Computed values

## amorphous Si93Ti7 oxynitride with 23% N
DFT-HSE06 results
remark: a learned potential made the glass
theoretical bandgap with tail states: 3.224 eV

## non-crystalline Al2O3-SiO2-Ta2O5 (molar ratio 29.8:58.2:12.1)
DFT-HSE06 results
remark: a learned potential made the glass
theoretical bandgap with tail states: 5.286 eV

## non-crystalline La2O3-SiO2-Al2O3-Sc2O3 (molar ratio 38.1:50.7:6.7:4.5)
DFT-r2SCAN results
remark: a learned potential made the glass
theoretical bandgap with tail states: 4.431 eV

## non-crystalline SiO2-Sc2O3 (molar ratio 97.4:2.6)
DFT-HSE06 results
remark: a learned potential made the glass
theoretical bandgap with tail states: 6.037 eV